Simulation summary

the study of doping limits (r²SCAN+rVV10, against HSE06's band edges) gives MgZrN2 (I41/amd) a n-type doping limit below the conduction-band bottom of -0.57 eV and a p-type doping limit above the valence-band top of 1.18 eV. the study of doping limits (r²SCAN+rVV10, against HSE06's band edges) gives AgInTeSe (I212121, No. 24) a n-type doping limit below the conduction-band bottom of 0.04 eV and a p-type doping limit above the valence-band top of 0.08 eV. the study of doping limits (r²SCAN, against HSE06's band edges) gives 3R-CuAlO2 a n-type doping limit below the conduction-band bottom of 1.29 eV, a p-type doping limit above the valence-band top of -1.52 eV and a lower doping limit of -1.52 eV. the study of doping limits (r²SCAN, against HSE06's band edges) gives Ti2Sn3O10 (Cmm2, No. 35) a n-type doping limit below the conduction-band bottom of -0.126 eV and a p-type doping limit above the valence-band top of 1.43 eV. the study of doping limits (r²SCAN+rVV10, against HSE06's band edges) predicts that Ag2CdGeTe4 (I-4, No. 82) has a n-type doping limit below the conduction-band bottom of 0.361 eV and a p-type doping limit above the valence-band top of 0.07 eV. the study of doping limits (r²SCAN, against HSE06's band edges) gives rhombohedral Al4C3 a n-type doping limit below the conduction-band bottom of -0.16 eV and a p-type doping limit above the valence-band top of 0.10 eV. the study of doping limits (r²SCAN, against HSE06's band edges) gives Mg2Si2AsP3 (C2) a n-type doping limit below the conduction-band bottom of -0.28 eV and a p-type doping limit above the valence-band top of 0.31 eV. the study of doping limits (r²SCAN, against HSE06's band edges) gives BaGe2O5 (Cmce, No. 64) a n-type doping limit below the conduction-band bottom of 0.02 eV and a p-type doping limit above the valence-band top of 1.29 eV. the study of doping limits (r²SCAN, against HSE06's band edges) gives orthorhombic ZnGeN2 (Pna21, No. 33) a n-type doping limit below the conduction-band bottom of -0.01 eV, a p-type doping limit above the valence-band top of 1.24 eV and a lower doping limit of -0.01 eV. the study of doping limits (r²SCAN, against HSE06's band edges) predicts that Mg3(AsO4)2 (R-3m, No. 166) has a n-type doping limit below the conduction-band bottom of 0.78 eV and a p-type doping limit above the valence-band top of 2.12 eV. the study of doping limits (r²SCAN+rVV10, against HSE06's band edges) gives HgCd2Te2Se (Cmc21, No. 36) a n-type doping limit below the conduction-band bottom of -0.32 eV, a p-type doping limit above the valence-band top of -0.22 eV and a higher doping limit of -0.22 eV. the study of doping limits (r²SCAN+rVV10, against HSE06's band edges) gives HgCd2S3 (Cc) a n-type doping limit below the conduction-band bottom of -0.50 eV, a p-type doping limit above the valence-band top of 0.18 eV and a lower doping limit of -0.50 eV. the study of doping limits (r²SCAN, against HSE06's band edges) gives Hf7TiO16 (P-1, No. 2) a n-type doping limit below the conduction-band bottom of -0.17 eV and a p-type doping limit above the valence-band top of 0.96 eV. the study of doping limits (r²SCAN+rVV10, against HSE06's band edges) gives AgCuInGaTe4 (I-4) a n-type doping limit below the conduction-band bottom of 0.52 eV, a p-type doping limit above the valence-band top of -0.23 eV and a lower doping limit of -0.23 eV. the study of doping limits (r²SCAN, against HSE06's band edges) gives Tl2MgSnS4 (I-42m) a n-type doping limit below the conduction-band bottom of 0.34 eV. the study of doping limits (r²SCAN, against HSE06's band edges) predicts that KInO2 (R-3m) has a n-type doping limit below the conduction-band bottom of -0.55 eV and a p-type doping limit above the valence-band top of 0.61 eV. the study of doping limits (r²SCAN, against HSE06's band edges) predicts that MgSnP2 (I-42d, No. 122) has a n-type doping limit below the conduction-band bottom of 0.177 eV and a p-type doping limit above the valence-band top of 0.65 eV. the study of doping limits (r²SCAN+rVV10, against HSE06's band edges) predicts that α-BaZn2As2 has a n-type doping limit below the conduction-band bottom of -0.04 eV and a p-type doping limit above the valence-band top of -0.96 eV. the study of doping limits (r²SCAN, against HSE06's band edges) predicts that MgCdZn2Te4 (I-42m, No. 121) has a n-type doping limit below the conduction-band bottom of 0.10 eV and a p-type doping limit above the valence-band top of -0.18 eV. the study of doping limits (r²SCAN+rVV10, against HSE06's band edges) predicts that Bi4MgTe7 (P-3m1, No. 164) has a n-type doping limit below the conduction-band bottom of 0.30 eV and a p-type doping limit above the valence-band top of 0.31 eV. the study of doping limits (r²SCAN+rVV10, against HSE06's band edges) gives Cd2TeSe (P-4m2) a n-type doping limit below the conduction-band bottom of -0.65 eV and a p-type doping limit above the valence-band top of -0.18 eV. the study of doping limits (r²SCAN, against HSE06's band edges) gives CuMgVO4 (Cmcm, No. 63) a n-type doping limit below the conduction-band bottom of 1.436 eV and a p-type doping limit above the valence-band top of 0.16 eV. the study of doping limits (r²SCAN+rVV10, against HSE06's band edges) predicts that Bi3O2Se3 (I4/mmm, No. 139) has a n-type doping limit below the conduction-band bottom of 0.40 eV and a p-type doping limit above the valence-band top of -0.09 eV. the study of doping limits (r²SCAN, against HSE06's band edges) predicts that Ca3MoO6 (R-3, No. 148) has a n-type doping limit below the conduction-band bottom of -0.48 eV and a p-type doping limit above the valence-band top of 1.51 eV. the study of doping limits (r²SCAN+rVV10, against HSE06's band edges) predicts that BiSbS3 (Pnma, No. 62) has a n-type doping limit below the conduction-band bottom of 0.082 eV and a p-type doping limit above the valence-band top of 0.49 eV. the study of doping limits (r²SCAN, against HSE06's band edges) predicts that Nd3NSe3 (Pnma) has a n-type doping limit below the conduction-band bottom of -1.02 eV, a p-type doping limit above the valence-band top of 0.92 eV and a lower doping limit of -1.02 eV. the study of doping limits (r²SCAN, against HSE06's band edges) predicts that HfSnO4 (Cmmm, No. 65) has a n-type doping limit below the conduction-band bottom of -0.37 eV and a p-type doping limit above the valence-band top of 0.64 eV. the study of doping limits (r²SCAN+rVV10, against HSE06's band edges) gives Sm2(CN2)3 (C2/m) a n-type doping limit below the conduction-band bottom of -0.41 eV and a p-type doping limit above the valence-band top of 1.04 eV. the study of doping limits (r²SCAN+rVV10, against HSE06's band edges) gives AgGaTeS (Cc, No. 9) a n-type doping limit below the conduction-band bottom of 0.62 eV and a p-type doping limit above the valence-band top of -0.06 eV. the study of doping limits (r²SCAN, against HSE06's band edges) gives Ca2GaGeN (P21/m, No. 11) a n-type doping limit below the conduction-band bottom of -0.66 eV and a p-type doping limit above the valence-band top of -0.75 eV. the study of doping limits (r²SCAN+rVV10, against HSE06's band edges) gives Sc2SeS2 (Immm, No. 71) a n-type doping limit below the conduction-band bottom of -0.45 eV and a p-type doping limit above the valence-band top of 0.55 eV. the study of doping limits (r²SCAN+rVV10, against HSE06's band edges) gives Cu2MgGeTe4 (I-42m, No. 121) a n-type doping limit below the conduction-band bottom of 0.48 eV and a p-type doping limit above the valence-band top of -0.07 eV.